First-principles data

Formula	Symmetry	Theory	Result
La-Pt-Al compound LaPt₂Al₉	I4₁/amd	r2SCAN	absorption cross section per unit volume of a small sphere in water from 400 to 700 nm 11 μm²/μm³; absorption cross section per unit volume of a small sphere in water from 700 to 1350 nm 3.2 μm²/μm³
KH₂F₃	C2/c	r2SCAN	electron DOS mass m_de 0.59 m_e; N_C (300 K) 1.1e+19 cm^-3; energy difference between the first and second conduction bands 3.22 eV; valence-band hole effective mass 19 m_e; density of states effective mass of holes 21 m_e; effective valence band density of states (300 K) 2.4e+21 cm^-3